MnP2W [P6_3/mmc] was studied in r²SCAN, where its interband ε2 (0.5 eV) equals 45, its interband ε2 (0.75 eV) equals 38, its interband ε2 (1 eV) equals 32, its interband ε2 (1.25 eV) equals 24, its interband ε2 (1.5 eV) equals 21 and its interband ε2 (2 eV) equals 19. Ba2Bi3CaPd4 [P-4m2] was studied in r2SCAN+rVV10, where its mean Bader charge (Ba) equals 1.26 e, its mean Bader charge (Ca) equals 1.32 e, its mean Bader charge (Pd) equals -0.76 e and its mean Bader charge (Bi) equals -0.26 e. Within r²SCAN, ScMg2Zn3 [P4/mmm] is found to have an energy of formation of -0.2 eV/atom. cubic Laves phase lanthanum dialuminide [Fd-3m] was studied in r²SCAN, where its states at the Fermi level per eV per atom of its element (La 5d) equals 0.79, its states at the Fermi level per eV per atom of its element (La 4f) equals 0.096 and its states at the Fermi level per eV per atom of its element (Al 3p) equals 0.39. Within r²SCAN, Cu3Hf2Pd4 [C2/m] is found to have an interband ε2 (0.5 eV) of 59, an interband ε2 (0.75 eV) of 31, an interband ε2 (1 eV) of 18, an interband ε2 (1.25 eV) of 19, an interband ε2 (1.5 eV) of 19 and an interband ε2 (2 eV) of 21. Within r²SCAN, half-Heusler PtSbYb is found to have a states at the Fermi level per eV per atom of its element (Yb 5d) of 0.35, a states at the Fermi level per eV per atom of its element (Yb 4f) of 3.94, a states at the Fermi level per eV per atom of its element (Pt 5d) of 0.23, a states at the Fermi level per eV per atom of its element (Sb 5s) of 0.014 and a states at the Fermi level per eV per atom of its element (Sb 5p) of 0.35. Within r²SCAN, Sc2RhGa3 [Fmmm] is found to have an interband ε2 (3 eV) of 15 and an interband ε2 (5 eV) of 11. Within r²SCAN, Cu3P7Sn [P2_1/m] is found to have an energy above hull of 18 meV/atom, a cohesive energy of 3.67 eV/atom, a density of 4.50 g/cm³ and a formation energy with spin-orbit coupling of -0.153 eV/atom. Na5P3O10·6H2O [P-1] was studied in r2SCAN+rVV10, where its volume equals 10 Å³/atom. Within r²SCAN, IrPdSi [Pnma] is found to have a states at the Fermi level of 0.53 per eV per atom. Within r²SCAN, Ga6HfMg [P4/mmm] is found to have a states at the Fermi level of 0.35 per eV per atom. B2OsTm [Pnma] was studied in r²SCAN, where its elastic constant (C11) equals 392 GPa, its elastic constant (C12) equals 90.4 GPa, its elastic constant (C13) equals 144 GPa, its elastic constant (C22) equals 449 GPa, its elastic constant (C23) equals 172 GPa and its elastic constant (C33) equals 395 GPa. Within r2SCAN+rVV10, 1T-tantalum disulfide [P-3m1] is found to have an absorption of a small sphere in water (400 to 700 nm) of 26 μm²/μm³ and an absorption of a small sphere in water (700 to 1350 nm) of 7.6 μm²/μm³. Within r²SCAN, CuInS3Sr [Cmcm] is found to have a nearest neighbours (Cu–S) of 2.33 Å, a nearest neighbours (In–S) of 2.65 Å and a nearest neighbours (Sr–S) of 2.96 Å. Within r²SCAN, B2Ir3Sr [P6/mmm] is found to have a wavelength (dip in reflectance) of 720 nm and a reflectance (dip in reflectance) of 40 %. Within r2SCAN+rVV10, InOSr3 [P6_3/mmc] is found to have a reflectance (450 nm) of 33 %, a reflectance (550 nm) of 52 %, a reflectance (633 nm) of 50 % and a reflectance (650 nm) of 48 %. Within r²SCAN, AlBaMg2Pt [P4/mmm] is found to have a states at Fermi level with spin-orbit coupling of 0.22 per eV per atom. Within r2SCAN+U+rVV10, CsMn2SbCl8 [R32] is found to have an electron density of states mass of 9.6 m_e, an effective density of conduction states at 300 K of 7.5e+20 per cm³, a distance to the next conduction band of its spin of 0.00 eV, a hole mass of 9.1 m_e, a hole density of states mass of 11 m_e and an effective density of valence states at 300 K of 8.7e+20 per cm³. Within r2SCAN+U, Sr2CrSbO6 [Fm-3m] is found to have a highest NQR line (O) of 1.84 MHz. Within r²SCAN, Ru2Y2Zn3 [C2/m] is found to have an interband ε2 (3 eV) of 14 and an interband ε2 (5 eV) of 7.4. Rb8Tl11 [R-3c] was studied in r²SCAN, where its computed band gap with spin-orbit coupling equals 0.00 eV. C15H11CrNO3 [P-1] was studied in r2SCAN+rVV10 shifted to the HSE06 gap, where its onset of direct absorption at 1 per μm equals 3.85 eV, its computed onset above band gap equals 0.03 eV, its onset of direct absorption at 10 per μm equals 3.90 eV, its direct absorption at 589 nm equals 0.00 per μm and its efficiency of an ideal solar cell 0.5 μm thick by direct absorption equals 0.2 %. Within r2SCAN+U+rVV10, Br6MoNaTl [P-31c] is found to have a hole mass (in the ab plane) of 2.6 m_e and a hole mass (along c) of 6.3 m_e. Within r²SCAN, N5Sc4Ti [I4/mmm] (remark: metallic, and in good metals electrons carry most of the heat) is found to have an electronic thermal conductivity by Wiedemann Franz at 300 K of 24 W/(m K), a bulk over shear modulus of 1.27, a longitudinal sound speed of 10.1 km/s, a transverse sound speed of 6.27 km/s, a mean sound speed of 6.91 km/s, a Debye temperature of 927 K and a minimum lattice thermal conductivity of 2.6 W/(m K).